| compound | system | functional | remark | transition-state level on the energy profile, with the gas-phase reactant as zero [eV] |
|---|---|---|---|---|
| CH3OH(ads) → CH2OH(ads) + H(ads) on Mo(110) at a PhEt precoverage of 1.7 nm⁻² | 1.75 nm² cell, PhEt: ethylbenzene | optB88-vdW//rev-vdW-DF2 | the same calculation in rev-vdW-DF2 missed its lab check on clean surfaces' barriers; the search may have missed a lower arrangement of the layer; any barrier to entering the layer is left out | 0.04 |